tetragonal CdBeSi2N4 [I-4, #82] was studied in r²SCAN, where its net magnetic moment μ equals 0.0 μ_B/atom.